wurtzite AlN (space group P63mc), B on Al's site next to Zr on Al's site, charge -1, spin 1, about Cs symmetry, nucleus: B with 3 N at 1.45 to 1.54 Å, part of the defect, 2.98 Å from the atom with the most spin by hybrid DFT (HSE06) (remark: sensitive to the k-mesh) -> ¹¹B quadrupolar coupling constant C_Q 3.56 MHz, quadrupole asymmetry parameter 0.21, integrated spin magnetization in the atom's Voronoi volume 0.022 electrons, spin-up minus spin-down s occupation in the atom's PAW sphere 0.008 electrons, N_p↑ − N_p↓ in the atom's PAW sphere 0.012 electrons